Computed values

RPBE//rev-vdW-DF2 gives the surface step SiI(ads) → I(ads) + Si(ads) on Mo5Si3(110) with Si termination (remark: an earlier saddle may be higher) a forward barrier E_a,fwd, referenced to the adsorbed reactant of 0.34 eV. r2SCAN meta-GGA gives a Zn atom (bonded to 3 O; to 4 O without the defect; 2.28 Å from the defect) at an O vacancy holding two H (charge 0; as two H on metals; the missing O was bonded to 4 Zn; nearest metals Zn at 1.6 Å, Zn at 1.8 Å, Zn at 2.3 Å, Zn at 2.6 Å and Zn at 3.4 Å) in amorphous Ga-Zn oxide (Ga:Zn = 1:2) (remark: such values missed their lab check; a learned potential made the glass) a ⁶⁷Zn quadrupolar coupling constant C_Q of 45.4 MHz and an electric field gradient asymmetry parameter of 0.62.